DFT results

PBEsol run on Cs4Mg2Cd2Sb3As (Fmm2), at 1.5 GPa (remark: doubtful: the gap is so narrow that the bands may be inverted) finished: orientationally averaged effective hole mass (harmonic average) = 0.363 m_e
PBEsol run on Ge₂O₇Sc₂ (C2/m), at 9 GPa (remark: doubtful) finished: orientationally averaged effective hole mass (harmonic average) = 2.143 m_e
PBEsol run on Cl₆MgSn (R3̄) finished: orientationally averaged effective hole mass (harmonic average) = 0.951 m_e, Voigt–Reuss–Hill shear modulus = 18.82 GPa, polycrystalline Young's modulus (Hill) = 45.81 GPa, C11 = 45.12 GPa, C12 = 8.86 GPa
LDA run on VS2H (R3m), +3% uniaxial strain along [1-100] finished: orientationally averaged effective hole mass (harmonic average) = 1.880 m_e
PBEsol run on O₃PbZr (R3̄), +1.5% uniaxial strain along [0001] (remark: doubtful: it relaxed to a cell whose proportions differ from the given one's by over 8%) finished: orientationally averaged effective hole mass (harmonic average) = 0.972 m_e, elastic strain energy = -0.077 meV atom⁻¹, uniaxial stress (+ tensile, − compressive) = 0.133 GPa
vdW-DF-cx run on Cd₄O₅Sn (I4) finished: orientationally averaged effective hole mass (harmonic average) = 1.281 m_e
AM05 run on C₂H₆Zn (P2₁/c) (remark: doubtful) finished: orientationally averaged effective hole mass (harmonic average) = 2.500 m_e
GLLB-SC run on CaO₅Pb₂ (C2/c) (remark: doubtful) finished: orientationally averaged effective hole mass (harmonic average) = 1.844 m_e